Li2FeIn(P2O7)2 [P1] by r²SCAN+U => electron density of states mass 37 m_e, effective density of conduction states at 300 K 5.6e+21 per cm³, distance to the next conduction band of its spin 0.00 eV, hole mass 25 m_e, hole density of states mass 14 m_e, effective density of valence states at 300 K 1.4e+21 per cm³
Ca2SiSe4 [Ama2] by r²SCAN+rVV10 => electron density of states mass 0.53 m_e, effective density of conduction states at 300 K 9.8e+18 per cm³, distance to the next conduction band 0.58 eV, hole mass 1.1 m_e, hole density of states mass 1.2 m_e, effective density of valence states at 300 K 3.4e+19 per cm³
Cs2RbIrO6 [Fm-3m] by r2SCAN => field gradient Vzz (Cs) 0.00 ×10²¹ V/m², field gradient Vzz (Rb) 0.00 ×10²¹ V/m², field gradient Vzz (Ir) 0.00 ×10²¹ V/m², field gradient Vzz (O) 3.13 ×10²¹ V/m², field gradient's asymmetry (O) 0.00, quadrupole coupling size (O) 1.94 MHz
Zr$_{4}$C$_{2}$BiS [#187] by r2SCAN => states at the Fermi level per eV per atom of its element (Zr 4d) 0.44, states at the Fermi level per eV per atom of its element (C 2p) 0.049, states at the Fermi level per eV per atom of its element (Bi 6s) 0.020, states at the Fermi level per eV per atom of its element (Bi 6p) 0.41, states at the Fermi level per eV per atom of its element (S 3p) 0.031
NiAl [R-3] by r2SCAN => mean Bader basin volume (Ni) 17.9 Å³, mean Bader basin volume (Al) 5.9 Å³
RuRh4Ga5 [P4/mmm] by r2SCAN => elastic constant (C11) 334 GPa, elastic constant (C12) 157 GPa, elastic constant (C13) 149 GPa, elastic constant (C33) 345 GPa, elastic constant (C44) 86.6 GPa, elastic constant (C66) 90.4 GPa
C$_{18}$H$_{13}$BrN$_{2}$O$_{2}$ [#7] by r²SCAN+rVV10 => volume 10 Å³/atom
MgPd3B [C2] by r2SCAN => formation energy -0.5 eV/atom
Cs$_{4}$PdGe$_{2}$O$_{7}$ [#2] by r²SCAN + SOC => r2SCAN gap with the coupling 2.35 eV
BaCa4 [I4/m] by r2SCAN => mean Bader basin volume (Ba) 44.1 Å³, mean Bader basin volume (Ca) 48.0 Å³
Mn$_{3}$Fe$_{2}$Sn(PO$_{4}$)$_{6}$ [#1] by r²SCAN+U => electron density of states mass 2.5 m_e, effective density of conduction states at 300 K 1e+20 per cm³, distance to the next conduction band of its spin 0.18 eV, distance to the conduction bottom of the other spin 0.56 eV, hole density of states mass 17 m_e, effective density of valence states at 300 K 1.8e+21 per cm³
Tl$_{2}$CeSnTe$_{4}$ (thallium cerium tin telluride) [#10] by r²SCAN+rVV10 => states at the Fermi level per eV per atom of its element (Tl 6s) 0.069, states at the Fermi level per eV per atom of its element (Tl 6p) 0.076, states at the Fermi level per eV per atom of its element (Ce 5d) 0.23, states at the Fermi level per eV per atom of its element (Ce 4f) 4.73, states at the Fermi level per eV per atom of its element (Sn 5s) 0.49, states at the Fermi level per eV per atom of its element (Sn 5p) 0.034
La2Pt3CuGe4 [P-4m2] by r2SCAN => colour CIELAB (L*) 72, colour CIELAB (a*) 2, colour CIELAB (b*) 2, colour CIELAB (C*) 3
intermetallic CoIr$_{6}$Zn [#12] by r2SCAN => quadrupole coupling size (Zn) 0.592 MHz, highest NQR line (Zn) 0.174 MHz
Ca$_{2}$BeN$_{2}$ (calcium beryllium nitride) [#139] by r2SCAN => nearest neighbours (Be–N) 1.53 Å, nearest neighbours (Ca–N) 2.43 Å
intermetallic Pd$_{3}$CuAu$_{4}$ [#12] by r2SCAN => electrons per atom (filled shells, Pd 4d) 9.5, band centre from the Fermi level (filled shells, Pd 4d) -2.12 eV, electrons per atom (filled shells, Cu 3d) 9.8, band centre from the Fermi level (filled shells, Cu 3d) -2.01 eV, electrons per atom (filled shells, Au 5d) 9.7, band centre from the Fermi level (filled shells, Au 5d) -4.18 eV